Computed values

Co_2 adsorbed on Cl-covered α-cristobalite SiO2(101) (4.9 Cl/nm²), most stable structure located, not reacted with the substrate by HSE06+D3(BJ)//r2SCAN+rVV10 (remark: the same calculation in r2SCAN+rVV10 missed its lab check; rests on an intact structure that is metastable against reacting with the surface; the flat form may be barely stable, or a saddle) → binding energy per atom against free atoms (positive if bound) 0.95 eV